Calculated properties

compound	space group	system	functional	remark	result	experiment
AgMnSnSe4	Imma	neutral Mn vacancy, 28-atom cell	PBEsol+DMFT	-	largest lasting moment of a d shell in the paramagnet 3.259 μB; largest instantaneous moment of a d shell 3.486 μB	-
Ta4Mo2C5	C2	-	PET-MAD-S 1.6 (machine-learned potential)	-	energy of formation -0.5 eV/atom	-
TiVAl2	I4/mmm	(100) surface plane, 5.8 Å thick film	r²SCAN+D3(BJ)-ATM	doubtful: the cells may be in different spin or electronic states, so their differences needn't come from the stated change	density of states within about 0.2 eV of the Fermi level 0.546 states/eV per atom	-
B4PAsSb2	R3m	(11-20) surface plane, 8.7 Å thick film	DFT-PBEsol	-	ionization energy 4.9 eV	-
InAl2B3N6	Cm	-	SCAN	-	calculated widest gap near the Fermi level 1.898 eV; calculated gap between filled and empty levels 1.898 eV	-
BaZrIr	P4/nmm	(100) surface plane, 7.0 Å thick film	DFT-r2SCAN	-	surface energy 1.1 J/m2	-
La2Rh2Zn	C2/c	(001) surface plane, 11.5 Å thick film	rVV10	-	work function 3.8 eV	-
LaRuIn4	-	slab cut parallel to the (001) plane, thickness: approx. 15 Å, indexing: ordered cell	DFT-PBEsol	-	lattice constant a 4.402 Å; lattice constant b 8.434 Å; mean distance to the nearest neighbour 2.809 Å; height between the outermost atoms 12.65 Å	-
wurtzite MnSe	-	(10-10) surface plane, 10.8 Å thick film	SCAN+rVV10	not the ground state	electron affinity 4.0 eV	-
TaNb6C3N4	Cm	substitutional fluorine impurity at the nitrogen site (F_{N}) (site 4 of 4), 1 in every 12 substituted	DFT-PBEsol	-	substitution energy -0.3 eV	-
Sn2SiGe	P63mc	-	MACE-MPA-0 (machine-learned potential)	-	bulk modulus 52 GPa	-
LiCuAg2ZrSe4	P-42m	-	SevenNet-0 (machine-learned potential)	-	bulk modulus 35 GPa	-
InGa3Al3N7	R3m	neutral Ga vacancy (site 2 of 3), 42-atom cell, from the pure elements	DFT-PBEsol	-	defect formation energy 7.4 eV	-
beta-CuI	P-3m1	freestanding sheet, 2 layers thick	HISS+SOC	-	electron affinity 2.3 eV	CuI (F-43m): electron affinity = 3 eV
Nb3As2P	Imm2	(010) surface plane, 5.1 Å thick film	DFT-HSE06	-	work function 4.7 eV	-
PdAg5Sn2	P3m1	neutral Sn interstitial, 32-atom cell	DFT-PBEsol	doubtful: the cell, or its vacuum, may be too small for this result	largest shift of a host atom 1.522 Å	-
Ba3Ga2Si4	C2/m	-	DFT-PBEsol	-	energy of formation -0.5 eV/atom	-
MgTaGe	P4/nmm	-	HSE12s	-	calculated band gap 0.0 eV	-
Co4Pt5Cu	Cm	-	DFT-PBEsol	-	density 16.16 g/cm³; mean distance to the nearest neighbour 2.511 Å; lattice constant a 16.18 Å; lattice constant b 2.676 Å; lattice constant c 6.220 Å; β of the conventional cell 103.3 °	-
Fr2Pd3Te4	Fmmm	-	DFT-HSE06	doubtful: it includes the strain energy of another functional's geometry	energy of formation -0.8 eV/atom	-
BaCuAs	P213	(001) surface, 9.9 Å film	HSEsol	-	calculated band gap 1.4 eV	-
K2CaSnO4	P2/m	neutral K vacancy (site 2 of 2), 32-atom cell	ωB97X	doubtful: the moment doesn't fit the electron count, so bands are partly filled on this k-mesh	calculated widest gap near the Fermi level 4.752 eV; calculated gap between filled and empty levels 0.000 eV; net spin moment of the cell 0.750 μB; largest spin moment on one atom 0.135 μB	-
MoInO4	Cmmm	(010) surface plane, 6.8 Å thick film	DFT-PBEsol	doubtful: the cell isn't fully relaxed	largest spin moment on one atom 0.387 μB	-
LiHTe	Pmc21	(110) surface plane, 7.4 Å thick film	DFT-PBEsol	-	ionization energy 5.1 eV	-
V2NbMoTe8	Pmm2	neutral native vanadium interstitial, 24-atom supercell	r²SCAN+rVV10	doubtful	density of states within about 0.4 eV of the Fermi level 0.437 states/eV per atom; spin polarisation near the Fermi level -32.14 %; net spin moment of the cell 4.192 μB; largest spin moment on one atom 1.687 μB	-
MgZrGa6	P4/mmm	substitutional cadmium impurity at the gallium site (Cd_{Ga}) (site 2 of 2), 1 in every 24 substituted	DFT-HSE06	-	substitution energy 0.4 eV	-
GeSi13	Cm	substitutional arsenic impurity at the silicon site (As_{Si}) (site 7 of 7), 1 in every 65 substituted	vdW-DF2	doubtful: it includes the strain energy of another functional's geometry	substitution energy 0.9 eV	-
Ti5Nb2Au	I4/mmm	substitutional zirconium impurity at the titanium site (Zr_{Ti}) (next to 8 Ti), 1 in every 20 substituted	DFT-r2SCAN	-	density of states within about 0.4 eV of the Fermi level 1.396 states/eV per atom	-
Y3AlN4	Pm-3m	-	DFT-PBEsol	doubtful: the cell and its end members may not have kept one structure	energy of mixing from YN and AlN in the Fm-3m structure 279.1 meV/atom	-
Hf3Zr3P2As2	Cm	-	PET-OMat-S (machine-learned potential)	doubtful: it relaxed to a cell whose proportions differ from the given one's by over 8%	bulk modulus 125 GPa	-
ZrSn2SSe5	Cm	freestanding sheet, 2 layers thick	HSE12s	-	calculated band gap 1.1 eV	-
Ge4C	C2/m	(110) surface plane, 3.6 Å thick film	BEEF-vdW	doubtful: it includes the strain energy of another functional's geometry	surface energy 0.6 J/m2	-